DFT results

Within rev-vdW-DF2, the reaction CH3O* → HCHO* + H* on Si-terminated ZrSi2(021) (axes c < a < b) is found to have a C-H bond length in the transition state (breaking bond) of 1.76 angstrom, a ν_imag of the transition state (magnitude, slab frozen) of 513 cm-1, a q_ads(TS), net Bader charge of -1.41 e and a ZPE difference between transition state and initial state of -0.20 eV.
interstitial H in amorphous Ga-Zn oxide (Ga:Zn = 1:5) (150-atom sample no. 3) was studied in r²SCAN (remark: a learned potential made the glass; the activation energy is too high, to judge by measurements), where its Em (long-range, from the deepest site), q = +1 equals 0.95 eV.
Within RPBE//rev-vdW-DF2, scission of chemisorbed CH₂CCCCH₂ into adsorbed CH₂CC and adsorbed CH₂C on CsCl-type RuSi(110) with Ru/Si termination is found to have an ETS − EIS, with the adsorbed reactant as initial state of 0.67 eV and a transition-state energy referenced to the vapor-phase reactant of -0.25 eV.
single-layer MoS₂ stacked on polar single-layer CuGaP₂Se₆ (2×2 on 1×1 supercell, polar layer strained to match, on reversing its polarization from pointing away from MoS₂ to pointing toward it) was studied in HSE06-D3(BJ) on r2SCAN+rVV10 geometries (remark: not checked against measurements; probably too large, from the D3 term), where its ΔE/A equals -3.89 meV/Å^2.
the wet-chemical oxidation of the silicon–germanium bond in SiH₂(GeH₃)–GeH₃ (SiGe cluster model) by aqueous peracetic acid (3 addl. explicit H2O, 1 M etchant, alt. path (not lowest found), stepwise oxidation) was studied in LC-ωPBE-D3(BJ)/SMD//B3LYP-D4 (remark: this method missed its lab check; ωB97M-V's barriers for Ge and SiGe are far above those from measured etch rates), where its effective activation Gibbs energy at 25 °C (maximum rise above the lowest preceding minimum, reactants included) equals 140.2 kJ/mol.
the reaction Sc(Me-amd)3* → Sc(CH3NC(CH3)NCH2)(Me-amd)2* + H* on Al/Sc-terminated Al3Sc(111) (Me-amd: N,N'-dimethylacetamidinate) was studied in optB88-vdW//rev-vdW-DF2 (remark: the same calculation in rev-vdW-DF2 missed its lab check), where its ETS − EIS, with the adsorbed reactant as initial state equals 0.97 eV and its transition-state energy referenced to the vapor-phase reactant equals -1.83 eV.
the reaction Ru(CH2CHCHCH2)(PhEt)(g) + 8/7 chd(g) → Ru(s) + PhEt(g) + 38/21 C6H6(g) + 15/7 H2(g) (PhEt: ethylbenzene, chd: 1,3-cyclohexadiene) was studied in ωB97M-V with measured sublimation enthalpies (remark: this method missed its lab check), where its ΔH_rxn(298 K) equals -1.97 eV.
the breakup of surface-bound SiBrI₂ into surface-bound SiBrI and I fragments on (021)-oriented, Si-terminated C49 TiSi₂ (crystal axes chosen so that a < c < b) was studied in harmonic transition-state theory on RPBE//rev-vdW-DF2 (remark: the surface itself rearranges; further bonds break past the saddle), where its log10 of the reverse reaction rate per site in s⁻¹ at unit coverages and 300 °C equals 4.5.
The reaction Ga(CH3)* + F* + CH4(g) → Ga(CH3)2* + HF(g) at a top Ga atom (originally bonded to 6 F) on six-coordinated surface site of GaF₃(011̄2) (lateral cell area of 2.01 nm²) was studied in rev-vdW-DF2//r2SCAN+rVV10 (remark: not checked against measurements; a state may be metastable), where its reaction energy for uptake of the ligand equals 1.61 eV.
the reaction Co(Me-amd)* → Co(CH3NC(CH2)NCH3)* + H* on Si-terminated CoSi2(111) (Me-amd: N,N'-dimethylacetamidinate) was studied in rev-vdW-DF2 (remark: this method missed its lab check), where its ETS − EIS, with the adsorbed reactant as initial state equals 1.57 eV.
Within r2SCAN-D4//ωB97X-D3(BJ), the reaction HfH₂F₂(g) + e⁻ → HfHF₂⁺(g) + H(g) + 2e⁻ (remark: not checked against measurements) is found to have a reaction threshold energy from thermochemistry at 0 K of 11.04 eV.
Within GGA-PBEsol, the band of the umbrella of SiH3 bonded to O (one mode per cell) at the reacting site after the step O-H* + SiH3(NSi2H6) → O-SiH3* + disilazane on α-Al₂O₃(0001) (hydroxylated, bridging OH: 15.3 nm⁻²) (lateral cell size 1.4 nm²) (remark: not checked against measurements; the product may have lower forms; rough, from few k-points) is found to have a sum of the two in-plane components of the infrared intensity per cell of 1.2 km/mol.
Within r²SCAN, chlorine substituted for aluminum at the coincidence-site-lattice (CSL) interface of Al₃Sc(111) and Ru(0001) (energetically most stable site, one solute per 0.87 nm², matched 3:13 in surface cells, 16.1° rotated, Ru at 2.7% and 2.7% strain) (remark: an idealized interface, with no sites tried inside the Ru; the two sides sheared, so it depends on the coverage) is found to have a nearest Ru neighbor distance of the Cl solute of 2.54 angstrom, a nearest Sc neighbor distance of the Cl solute of 2.61 angstrom, a nearest Al neighbor distance of the Cl solute of 2.86 angstrom, a Bader charge of the Cl solute of -0.91 e and a V_Vor(Cl solute) of 17.6 Å3.
Au_5 on bare Si(100)-p(2×2) with tilted (buckled) dimers (lowest-energy structure found, unreacted with the surface) was studied in rev-vdW-DF2 (remark: the same calculation in r2SCAN+rVV10 missed its lab check; may include a change of the surface itself), where its Eb = [n E_adatom/slab − E_cluster/slab − (n − 1) E_slab]/n equals 0.12 eV.
Within scalar-relativistic r2SCAN, an isolated system of one neutral beryllium atom and one neutral iodine atom (best candidate found for the electronic ground state) (remark: the basis may hold a barely bound electron too tightly) is found to have a highest occupied molecular orbital energy at a separation of 0.3 Å of -1.00 eV.
A boron dopant on a silicon site complexed with the hydrogen interstitial in orthorhombic disilicon dinitride oxide [Cmc2₁] (charge +1, spin 1/2, about C1 symmetry, nucleus: O with 2 Si at 1.61 to 1.64 Å, 2.77 Å from the atom with the most spin) was studied in HSE, where its ¹⁷O A-tensor eigenvalue of smallest magnitude equals 1.22 MHz, its ¹⁷O principal hyperfine coupling constant (middle by magnitude) equals 1.31 MHz, its largest-magnitude principal value of the ¹⁷O hyperfine tensor equals -11.8 MHz and its core spin-polarisation contribution to A_iso(¹⁷O) equals 3.39 MHz.
the reaction of HF₂⁻(aq) with the low-k SiOCH model cluster Si(OSiH₃)₂(CH₃)-OSiH₃ that cleaves the Si–O bond (associative pathway, 3 additional explicit waters, etchant concentration 1 mol/L) was studied in DLPNO-CCSD(T)/CBS//B3LYP-D4 plus ωB97M-V/SMD solvation (remark: this method missed its lab check; the change with temperature is unreliable), where its log10 of the per-bond transition state theory rate in s⁻¹ at 80 °C in 1 M etchant equals 0.7.
Cu(CH3C(O)CHC(CH2)O)(acac) adsorbed on Cu(111) (acac: acetylacetonate) was studied in rev-vdW-DF2 (remark: this method missed its lab check), where its ΔEf [Cu(s), CH₄(g), H₂O(g), H₂(g) reference] equals 10.68 eV.
The reaction O-Ti(NMe2)3* + H2O → O-Ti(NMe2)2(OH)* + HNMe2 (co-reactant's ligand exchange; following O-H* + Ti(NMe2)4 → O-Ti(NMe2)3* + HNMe2; the grafted Ti is bonded to two O of the surface) on amorphous InGaZnO4 with 6.9 OH per nm² (1.16 nm² cell) was studied in rev-vdW-DF2//r2SCAN+rVV10 (remark: not checked against measurements; one patch of a glass that a learned potential made), where its adsorption energy prior to reaction, negative for binding equals -0.92 eV, its net reaction energy including product desorption, from separated reactants to separated products equals -0.05 eV, its energy change from the separated reactants to the separated products, at the energetically preferred site found equals -0.59 eV, its energy change from separated reactants to products still adsorbed on the surface equals -0.48 eV and its energy required to desorb the gaseous product equals 0.43 eV.
Within ωB97M-V//ωB97X-D3(BJ), the gas-phase dissociative ionization e⁻ + MoO2Cl(NEt2) → MoO2Cl + NEt2⁺ (rearranged) + 2 e⁻ (remark: not checked against measurements) is found to have a reaction threshold energy from thermochemistry at 0 K of 8.65 eV.
A gallium monovacancy in gallium monoarsenide (most favourable atomic arrangement for each defect charge) was studied in r²SCAN, where its minimum eigenvalue of the elastic dipole tensor P(q = -1), electron chemical potential at the VBM (positive for a defect that expands the host) equals -8.3 eV, its middle eigenvalue of the elastic dipole tensor, charge state -1, EF at the valence band maximum (positive for lattice expansion) equals -7.6 eV and its P_max(q = -1, EF = E_VBM), largest eigenvalue of the elastic dipole tensor (positive = expansion) equals -2.5 eV.
Within r2SCAN+rVV10, the reaction HfCl4 → HfCl3* + Cl* at a full inhibitor layer of aniline (bound by aniline → C6H6N* + H*; 1.4 per nm²), less one molecule per cell, on SiO₂ (amorphous, dried, strained exposed Si, 1.4 free OH/nm²) (lateral cell area: 1.45 nm²) (remark: one patch of a glass that a learned potential made; the slab has a lower form) is found to have an atoms-in-molecules (AIM) charge of the reacting Si atom at the transition state of 3.29 e, an atoms-in-molecules (AIM) charge of the reacting O atom at the transition state of -1.55 e, an atoms-in-molecules (AIM) charge of the reacting Hf atom at the transition state of 2.55 e and an atoms-in-molecules (AIM) charge of the reacting Cl atom at the transition state of -0.70 e.
Within HISS, an O vacancy near the interface of monoclinic ZrO₂(001) on amorphous SiO₂ (site 1.5 Å inside monoclinic ZrO₂, counted from interface 1, coordinated to 3 Zr) (remark: one site in one model; includes a wider rearrangement of the stack; the same calculation in HSE06 missed its lab check) is found to have a U_eff = E(q+1) + E(q−1) − 2E(q) at q = +1 of 0.48 eV.
Within harmonic transition-state theory on r2SCAN+rVV10//rev-vdW-DF2, the reaction Rh(C2H4)2(Cp)* + O* → Rh(cyclo[CCHCHCHCH])(C2H4)2* + OH* on Rh(111) precovered with 5.1 O per nm² (1.57 nm² cell) (remark: the same calculation in rev-vdW-DF2 missed its lab check on clean surfaces' barriers; the slab's lower magnetic state isn't used; may be too fast, as any rise to the separated fragments isn't counted) is found to have a log10 of the forward rate constant in s⁻¹ at 200 °C, per site at unit coverages of 2.1, a log10 of the forward rate constant in s⁻¹ at 300 °C, per site at unit coverages of 3.9 and a log10 of the forward rate constant in s⁻¹ at 400 °C, per site at unit coverages of 5.2.